First-principles data

SrPbCrNbO6 in F-43m by DFT (PBE) (remark: doubtful) → harmonic average of the effective mass of holes over crystal directions 2.566 m0
CaTiB4C4 in P4/m by PET-OMat-S (machine-learned potential) → formation enthalpy -0.24 eV per atom
Zn2SSe in P3m1 by MS2 → calculated E_gap 1.80 eV
ordered HgS0.25Se0.75 in No. 156 by DFT-LDA (remark: doubtful: it includes the strain energy of another functional's geometry) → formation enthalpy -0.16 eV per atom